Compound, Symmetry, System, Method, Remark, Result
amorphous SiO2 with a free OH density of 1.4 nm⁻², -, "etch step (*O)SiF3 + HF(g) → *OH + SiF4(g) (HF breaking the last Si-O back bond, with a neighbouring group of the surface as the proton's relay; once the site has reacted with 2 HF), reacting Si initially has nearest neighbors F at 1.56, 1.57 and 1.58 Å and O at 1.59 Å and loses its bond to the one at 1.59 Å, 1.45 nm² cell", rev-vdW-DF2//r2SCAN+rVV10, "not checked against measurements; one patch of a glass that a learned potential made; one site of one small amorphous model; the surface is metastable, as it has a lower form", "adsorption energy before reaction (negative if bound) -0.43 eV; reaction energy (from the separated reactants to the separated products) -0.03 eV; reaction energy (from the separated reactants to the separated products, at the best site found) -0.15 eV; reaction energy (from the separated reactants to the adsorbed products, before desorption) -0.26 eV; desorption energy of the gaseous product 0.23 eV"
amorphous Al2O3 film surface with an areal OH density of 7.2/nm², -, "reaction [C6H13S]* + MoCl5 → Cl* + [C6H13S]MoCl4 at a full inhibitor layer of hexanethiol (bound by HexSH + OH* → C6H13S* + H2O; 4.5 per nm²), less one molecule per cell,, in-plane cell area 1.11 nm²", r2SCAN+rVV10, not checked against measurements; one patch of a glass that a learned potential made; the separated products may be too high; the slab has a lower form, reaction energy (from the separated reactants to the separated products) -0.24 eV
native copper oxide modeled as Cu2O(100) with 5.6 bridging OH nm⁻², -, "reaction Ru(chd)(CO)3 → C9H7O3Ru* + H* (by C-H scission; Ru(chd)(CO)3 = tricarbonyl(1,3-cyclohexadiene)ruthenium), supercell area 1.43 nm², p_gas = 10 Pa", transition-state theory on r2SCAN+rVV10, "this method missed its lab check on sticking probabilities; a by-product's leaving isn't counted; a lower path may exist; the product can fall back, so it assumes a further step that takes 1 s; with estimated vibrations", "log10 of the net rate per site in s⁻¹, ignoring competing reactions (150 °C) -14.7; log10 of the net rate per site in s⁻¹, ignoring competing reactions (250 °C) -12.2; log10 of the net rate per site in s⁻¹, ignoring competing reactions (350 °C) -11.3; log10 of the net rate per site in s⁻¹, ignoring competing reactions (450 °C) -11.7"
EtI adsorbed on bare RuO2(110), -, "molecular adsorbate, areal density 0.85 nm⁻²", vdW-DF2, the same calculation in r2SCAN+rVV10 missed its lab check, adsorption energy (negative if bound) -1.11 eV
gaseous GeH3, -, name: germyl radical, ωB97M-V//ωB97X-D3(BJ), -, change in the cation's energy on relaxing from the neutral's geometry -0.79 eV; change in the anion's energy on relaxing from the neutral's geometry -0.56 eV
cubic Si, "Fd-3m, #227", "cleavage along a (111) plane doped with Ge at Si sites, 1.95 Ge atoms/nm² (1 per 4 primitive surface cells), charge-neutral supercell, cleaved between atomic layers 2.36 Å apart", r²SCAN, -, "rigid separation energy (at a rigid opening of 2.2 Å) 3.003 J/m²; rigid separation energy (rigidly separated, far apart) 3.143 J/m²"
the gas-phase dissociative electron attachment e⁻ + IrF2(OH) → IrF2 + OH⁻, -, -, ωB97M-V//ωB97X-D3(BJ), not checked against measurements, thermochemical threshold energy at 0 K 0.73 eV
bare (100) face of W, -, "one impact of a neutral 15 eV He atom, normal impact, aim point at in-plane distances of 1.46 and 1.59 Å from two outermost-layer W atoms, sample at 0 K, depths referenced to the topmost host atom, negative outward", r2SCAN molecular dynamics, "one trajectory, not a mean", gain in potential energy (at 0.5 fs) 0.06 eV; gain in potential energy (at 2.9 fs) 0.21 eV; gain in potential energy (at 5.4 fs) 0.62 eV; gain in potential energy (at 7.9 fs) 1.63 eV; gain in potential energy (at 10.5 fs) 4.28 eV; gain in potential energy (at 13.6 fs) 7.01 eV
CNH2(ad) → CNH(ad) + H(ad) on β-Mo2N(001) (Mo/N-terminated), -, -, harmonic transition-state theory on rev-vdW-DF2, this method missed its lab check on barriers, log10 of the forward rate constant in s⁻¹ (200 °C) 1.0; log10 of the forward rate constant in s⁻¹ (300 °C) 3.2; log10 of the forward rate constant in s⁻¹ (400 °C) 4.8
"a rearranged form of amorphous InGaZnO4 with OH, after adsorbing 0.9 HF per nm²", -, 1.16 nm² cell, r2SCAN+rVV10, from a provisional projection; one patch of a glass that a learned potential made, mean ICOHP of the intact back bonds to Ga before the modification (surface O bonded to 1 H of the added atoms) -7.04 eV; mean ICOHP of the intact back bonds to Ga after the modification (surface O bonded to 1 H of the added atoms) -4.93 eV
Mo(110) (clean surface), -, "surface Mo atom (bonded to 10 Mo, and to 3 C of the adsorbate; 0.2 Å above the adsorbate-free surface's top heavy atom) beside the adsorbed product of the step Pt(MeCp)Me3 → Pt(MeCp)Me2* + Me*, adsorbed at a surface density of 0.89 × 10¹⁴ per cm²", r2SCAN+rVV10, the product may have lower forms, shortest bond length Mo-Mo 2.65 Å; longest bond length Mo-Mo 3.22 Å; shortest bond length Mo-C (to the adsorbate) 2.09 Å; longest bond length Mo-C (to the adsorbate) 2.41 Å
SiC, P63mc, "Al on Si's site at the Si core of the basal 30° Shockley partial, 4H polytype, Burgers vector 1/3⟨1-100⟩, line along ⟨11-20⟩, glide plane (0001), core structure: glide set, with its core atoms paired along the line, one defect per 12.3 Å of line", r²SCAN, -, "distance from Al to its nearest atom (at the core, charge -1) 1.99 Å; Löwdin charge of Al (at the core, charge -1) 0.85 e; distance of its best site from the core's centre (charge -1) 2.7 Å; excess Voronoi volume of its best site in the clean core (charge -1) 4.3 %"
"β-Ga2O3(010), hydroxylated, terminal OH 5.8 nm⁻², bridging OH 5.8 nm⁻²", -, "reaction O-H* + TiCl4 → O-TiCl3* + HCl (first ligand exchange), in-plane supercell area 1.37 nm²", r2SCAN+rVV10, other bonds change too, zero-point correction to the activation barrier (from an intermediate) -0.15 eV; zero-point correction to the transition-state energy (relative to the separated reactants) 0.03 eV; zero-point correction to the reaction energy (from the separated reactants to the separated products) -0.11 eV
reaction Ir(MeCp)(chd)* → Ir(cyclo[C(CH2)CHCHCHCH])(chd)* + H* on Ir(111), -, "chd: 1,3-cyclohexadiene", r2SCAN+rVV10//rev-vdW-DF2, the same calculation in rev-vdW-DF2 missed its lab check, activation barrier from the adsorbed reactant 0.62 eV; energy of the transition state relative to the gas-phase reactant -0.95 eV
ferroelectric TaLiO3, "R3c, #161", As dopant on an O site, HSE, -, "distance from the As atom to its nearest neighbour, O (charge +3) 1.79 Å; displacement of the As atom from the lattice site (charge +3) 1.29 Å; distance from the As atom to its nearest neighbour, O (charge +1) 1.95 Å; displacement of the As atom from the lattice site (charge +1) 0.78 Å; distance from the As atom to its nearest neighbour, Li (charge -1) 2.28 Å; displacement of the As atom from the lattice site (charge -1) 0.63 Å"
rhombohedral AlLaO3, -, "Cu at an interstitial site, at the energy minimum of the migration path", HSE, "rough, as the host's stress is far from linear; a rival form or path lies close; not checked against measurements", "lowest principal value of the elastic dipole (positive if it expands the crystal) (charge +1, Fermi level at the valence band top) 13.2 eV; middle principal value of the elastic dipole (positive if it expands the crystal) (charge +1, Fermi level at the valence band top) 15.6 eV; highest principal value of the elastic dipole (positive if it expands the crystal) (charge +1, Fermi level at the valence band top) 27.5 eV"
zincblende BN, -, "P dopant on a N site, atoms exchanged with reservoirs of the pure elements", r2SCAN with HSE06 band edges, not converged with the cell's size; not checked against measurements, formation energy with Fermi level in mid gap 7.14 eV; most stable charge with Fermi level in mid gap 0.00 e
gas-phase dissociative ionization e⁻ + AlMe2(tBu) → AlMe(tBu)⁺ + CH3 + 2 e⁻, -, -, PBE0-D3(BJ)//ωB97X-D3(BJ), not checked against measurements, thermochemical threshold energy at 0 K 9.39 eV
otherwise bare In0.25Ga0.75N(10-10), -, "reaction H* + H* → H2(g) (recombinative desorption) at two bonded surface atoms (Ga-H and N-H), in-plane supercell area 1.39 nm²", HSE06-D3(BJ)//r2SCAN+rVV10, r2SCAN+rVV10 missed its lab check on barriers; one random arrangement of the alloy, activation barrier 2.46 eV; reverse barrier (from the adsorbed products) 0.66 eV
fragmentation of gaseous NiO⁺ to Ni⁺ and neutral O, -, -, ωB97M-V//ωB97X-D3(BJ), "not checked against measurements; unsure, as CCSD(T) disagrees; the double hybrid and the other functionals disagree", dissociation energy at 0 K 2.07 eV
tetragonal MoSi2, "I4/mmm, #139", "free-standing (101) slab, 2.96 nm thick,, 30-atomic-layer slab, both surfaces Si-terminated, unrelaxed spacing of 0.99 Å to the subsurface Mo layer, T = 300 K, transport along [1-1-1]", r²SCAN, not checked against measurements, ballistic conductance per width 8.57 G₀/nm; ballistic conductance per cross-sectional area 0.224 ×10¹⁵ S/m²; ratio to the bulk's ballistic conductance per area 1.66; ratio to the bulk's conductivity (at the same constant relaxation time) 0.935
reaction Sc(CH3C(CH2)CH3)Cp2* → ScCp2* + CH3C(CH2)CH3* on Al/Sc-terminated Al3Sc(111), -, -, harmonic transition-state theory on rev-vdW-DF2, "this method missed its lab check on barriers; the path may rise further; only an estimate, as no saddle converged", "log10 of the forward rate constant in s⁻¹ (200 °C) 11.8; log10 of the forward rate constant in s⁻¹ (300 °C) 11.9; log10 of the forward rate constant in s⁻¹ (400 °C) 11.9; log10 of the backward rate constant in s⁻¹ (300 °C, per site at unit coverages) 6.2"
β-Si3N4, -, "interstitial N, charge -2, spin 1/2, about C1 symmetry, nucleus: Si with 5 N at 1.77 to 1.86 Å, 1.79 Å from the atom with the most spin", r2SCAN on HSE06 geometries, this charge is never the stable one, net spin on the atom (in its Voronoi cell) -0.003 electrons
surface-hydroxylated m-HfO2(-111) (2.3 OH_t and 2.3 OH_br per nm²), -, "surface Hf atom (bonded to 7 O; 1.6 Å below the adsorbate-free surface's top heavy atom) beside intact adsorbed NMe3, adsorbed at a surface density of 0.76 × 10¹⁴ per cm²", HSE06 ΔSCF on r2SCAN+rVV10 geometries, "its lab check passed, but had no case like this; its calibration, in a metal, may not carry over; less sure for a transition metal in a compound", "core-level Hf 4f7/2 binding energy (from the vacuum level of the adsorbate-free surface, calibrated to one measured line) 21.63 eV"